Computed values

Q: What does DFT (PBEsol) give for Ni₅Mn₃ [I4/mmm]?
A: The elastic constant C44 is 125.2 GPa and the maximum site-projected spin moment is 3.401 μ_B.

Task: estimate the WC result for VTe [Cmcm] (+2.4% uniaxial strain along [100], other dimensions held).
Answer: magnetic moment 0.00 μB/atom

Task: estimate the SevenNet-l3i5 (machine-learned potential) result for SrAu2BiF8 [P-1].
Answer: bulk modulus 33 GPa

Q: What does DFT (r2SCAN) give for Pd₃Pb₄ [R-3m]?
A: The mass per unit volume is 11.54 g/cm^3, the mean NN distance is 2.809 Å, the a-axis length is 4.433 Å, the unit-cell parameter c is 29.14 Å and the first-shell ⟨d⟩ at the Pb site is 2.965 Å.

Task: estimate the PET-OMat-S (machine-learned potential) result for Co5Ga4Al [P4/mmm] (-0.75% uniaxial strain along [110]).
Answer: volume per atom 11.9 Å³/atom

Q: What does rMS-RPBEl give for Hg₃Zn₂S₅ [R3m] (remark: doubtful: it includes the strain energy of another functional's geometry)?
A: The ΔHf is -0.27 eV/atom.

Q: What does RS-DDH give for XeC2O4F2 [C2/m] (at 0.5 GPa)?
A: The calculated minimum direct band gap is 7.242 eV.

Q: What does DFT (r2SCAN) give for PbCd₃SeTe₃ [R3m]?
A: The a-axis length is 4.654 Å, the unit-cell parameter c is 46.74 Å, the mass per unit volume is 5.718 g/cm^3 and the mean NN distance is 2.813 Å.

Task: estimate the DFT (r2SCAN) result for CaCuOSe [P4/nmm].
Answer: mass per unit volume 4.130 g/cm^3, mean NN distance 2.323 Å, a-axis length 3.792 Å, unit-cell parameter c 11.11 Å and average distance from the Se site to its 5 nearest neighbors 2.656 Å

Q: What does PET-MAD-S 1.6 (machine-learned potential) give for Cd3ZnS3Se [P4/mmm]?
A: The bulk modulus is 81 GPa.

Q: What does DFT (r2SCAN) give for Ag₇Pd₂ [I4/mmm] (remark: doubtful)?
A: The D(E) averaged from about 0.2 eV below to about 0.2 eV above EF is 0.299 states/eV per atom.

Q: What does PET-OMat-S (machine-learned potential) give for Cu6CoNi [P-6m2] (remark: without LO-TO splitting)?
A: The highest phonon wavenumber at q = 0 (without LO–TO splitting) is 265 cm⁻¹.

Q: What does DFT (r2SCAN) give for C₁₀HgMn₂O₁₀ [P-1] (4.5 GPa) (remark: doubtful)?
A: The conduction-band effective mass is 2.39 m_e.

Q: What does DFT (r2SCAN) give for Ti₄Co₈Sn₃Si [R-3m] (at the lattice parameters of Mn₄Co₈Sn₃Si)?
A: The D(E) averaged from about 0.4 eV below to about 0.4 eV above EF is 0.220 states/eV per atom and the maximum site-projected spin moment is 1.177 μ_B.

Q: What does MS-B86bl give for NaAg₂AlCl₆ [Fm-3m]?
A: The calculated minimum direct band gap is 2.195 eV.

Q: What does DFT (r2SCAN) give for CrFe₄Rh [F-43m] (under biaxial strain of +2.25% in the (001) plane, other dimensions fixed)?
A: The D(E) averaged from about 0.2 eV below to about 0.2 eV above EF is 0.988 states/eV per atom, the spin polarisation of the electronic states near the Fermi level is 53.35 % and the maximum site-projected spin moment is 3.283 μ_B.